DFT results

Q: What does Boltzmann equation in r²SCAN give for Ba₈CaTe₃O₁₈ (No. 14) (temperature: 300)?
A: The mean fractional phonon linewidth ⟨Γ/ω⟩ at T = 300 K from r²SCAN is 3.9 % and the proportion of the phonon thermal conductivity due to interband tunnelling at 300 K in r2SCAN is 54 %.

Q: What does Boltzmann equation in r²SCAN give for sodium digermanate (Na₂Ge₂O₅) (No. 129) (temperature: 300)?
A: The mean fractional phonon linewidth ⟨Γ/ω⟩ at T = 300 K from r²SCAN is 12.3 %.